First-principles data

compound; symmetry; case; theory; remark; formation energy E_f [eV]
ZnGaSnSb3; Imm2; neutral Sn-on-Ga antisite, 30-atom cell, from the pure elements; PBEsol; doubtful; 0.6